DFT results

1. SiGe5N8 [Pm], neutral Si-on-Ge antisite (site 2 of 5), 28-atom cell, from the pure elements: r2SCAN formation energy -2.6 eV
2. Cl6 Rb2 Re1(111) surface [Fm-3m, no. 225], 17.2 Å slab: r2SCAN (remark: not the ground state) ionization energy 5.8 eV
3. chalcopyrite AgAlS2, tantalum atom occupying a silver lattice site, 1 of 10 replaced: HSE06 lattice constant a 5.750 Å, lattice constant c 10.31 Å, mean distance from the doped site to its 4 nearest neighbours 2.510 Å, change in volume per atom -0.416 %
4. Al2 Cu1 Mo5 [P-4m2, no. 115], neutral aluminum monovacancy, supercell size: 32 atoms: r²SCAN+SOC density of states within about 0.4 eV of the Fermi level 0.616 states/eV per atom
5. Pt1 Te1(101) surface [P4_2/mmc, no. 131], 6.8 Å slab: HISS computed band gap 0.0 eV; vs measured: bulk Pt1 Te1 (orthorhombic): band gap 0 eV (a metal, no gap)
6. Mo1 O6 Ta1 V1 [P-42_1m, no. 113]: r2SCAN lattice constant a 4.763 Å, lattice constant c 8.604 Å, density 7.212 g/cm³, mean distance to the nearest neighbour 1.936 Å, shortest distance between two atoms 1.887 Å
7. Al3 As1 P1 Sb1 [C222_1, no. 20], neutral phosphorus interstitial, 24-atom supercell, elemental reference states: r2SCAN formation energy 2.8 eV
8. Bi1 Sc6 Se3(100) surface [P2_1/m, no. 11], 10.0 Å slab: r2SCAN mean distance to the nearest neighbour 2.699 Å, distance between the film's outermost nuclei 8.698 Å, shortest distance between two atoms 2.577 Å
9. SrBi2Al2O7 [R32], Si substituting for Bi, 1 in 8: r2SCAN substitution energy -2.6 eV
10. Nb2CuC MAX phase, manganese atom occupying a niobium lattice site, 1 of 16 replaced: r2SCAN lattice constant a 3.119 Å, lattice constant c 12.99 Å, mean distance from the doped site to its 3 nearest neighbours 1.960 Å, change in volume per atom -2.011 %
11. wurtzite-derived Zn2PN3, nickel atom occupying a phosphorus lattice site, dopant: Ni, 25%: r²SCAN-L net spin moment of the cell 1 μB, largest spin moment on one atom 0.538 μB
12. VPd2NiGe2 [P21/m], (100) surface, 18.6 Å film: optPBE-vdW computed band gap 0.0 eV
13. Ag2CuAsS4 [I-4], Hg substituting for Ag (site 1 of 2), 1 in 8: BEEF-vdW (remark: doubtful: it includes the strain energy of another functional's geometry) substitution energy 0.8 eV
14. F1 I1 Rb1, (101) surface slab, ~8 Å thick, indexed on the ordered crystal's axes: optB88-vdW ionization energy 4.2 eV
15. Mg5 Zr4(101) surface [I4/mmm, no. 139], 7.6 Å slab: rMS-RPBEl density of states within about 0.2 eV of the Fermi level 1.053 states/eV per atom
16. Pt3 Si6 Ti1(11-20) surface [P3m1, no. 156], 3.8 Å slab: r2SCAN work function 4.8 eV